[GGA-PBE] ordered SrSe0.5S0.5 in #123, superlattice with a 1 + 1 repeat: volumetric mass density = 4.017 g/cm3, average nearest-neighbor distance = 3.093 Å, unit-cell parameter a = 4.374 Å, unit-cell edge length c = 6.186 Å, average nearest-neighbor distance around Se (CN = 6) = 3.093 Å, average nearest-neighbor distance around S (CN = 6) = 3.093 Å
[GGA-PBEsol] Co1 Fe4 Ni1 Pt2 in #47, superlattice with a 2 + 2 repeat: volumetric mass density = 12.48 g/cm3, average nearest-neighbor distance = 2.487 Å, unit-cell parameter a = 2.617 Å, length of lattice vector b = 3.584 Å, unit-cell edge length c = 20.74 Å, average nearest-neighbor distance around Co (CN = 12) = 2.554 Å
[GGA-PBE] Ba1 Li4 Na1 Si2 in #11, superlattice with a 2 + 2 repeat: volumetric mass density = 2.196 g/cm3, average nearest-neighbor distance = 2.799 Å, unit-cell parameter a = 6.346 Å, length of lattice vector b = 6.428 Å, unit-cell edge length c = 9.054 Å, β angle of the conventional unit cell = 90.42 degrees
[PBE+D3(BJ)] TiSnS2Te2 in P3m1: volumetric mass density = 5.551 g/cm3, average nearest-neighbor distance = 2.627 Å, unit-cell parameter a = 3.677 Å, unit-cell edge length c = 12.41 Å, average nearest-neighbor distance around Te (CN = 3) = 2.863 Å
[r²SCAN] Al2 La1 O6 Sc1 in #123, superlattice with a 1 + 1 repeat: volumetric mass density = 5.472 g/cm3, average nearest-neighbor distance = 1.984 Å, unit-cell parameter a = 3.701 Å, unit-cell edge length c = 7.394 Å, average nearest-neighbor distance around La (CN = 12) = 2.658 Å, average nearest-neighbor distance around Sc (CN = 12) = 2.576 Å
[rev-vdW-DF2] Mo1 Se2 Te2 W1 in #156, superlattice with a 2 + 2 repeat: volumetric mass density = 8.357 g/cm3, average nearest-neighbor distance = 2.615 Å, unit-cell parameter a = 3.424 Å, unit-cell edge length c = 27.12 Å, average nearest-neighbor distance around W (CN = 6) = 2.647 Å, average nearest-neighbor distance around Mo (CN = 6) = 2.641 Å
[GGA-PBE] As4 Cd1 Mg4 Zn1 in #115, superlattice with a 2 + 2 repeat: volumetric mass density = 4.517 g/cm3, average nearest-neighbor distance = 2.664 Å, unit-cell parameter a = 3.935 Å, unit-cell edge length c = 27.28 Å, average nearest-neighbor distance around Cd (CN = 4) = 2.747 Å, average nearest-neighbor distance around Zn (CN = 4) = 2.552 Å
[r²SCAN] ordered LaBr1.5Cl1.5 in #174, superlattice with a 3 + 3 repeat: volumetric mass density = 4.421 g/cm3, average nearest-neighbor distance = 2.993 Å, unit-cell parameter a = 7.795 Å, unit-cell edge length c = 13.36 Å, average nearest-neighbor distance around Br (CN = 3) = 3.115 Å, average nearest-neighbor distance around Cl (CN = 3) = 2.981 Å
[r²SCAN] TaVNbCN2 in Amm2, 2 + 2 superlattice: volumetric mass density = 9.288 g/cm3, average nearest-neighbor distance = 2.067 Å, unit-cell parameter a = 11.30 Å, length of lattice vector b = 9.033 Å, unit-cell edge length c = 5.114 Å, average nearest-neighbor distance around Ta (CN = 6) = 2.164 Å